DFT results

TiSiC2 (space group #8), at 1.5 GPa by r2SCAN meta-GGA => harmonic mean of the directional hole effective masses 0.857 m_e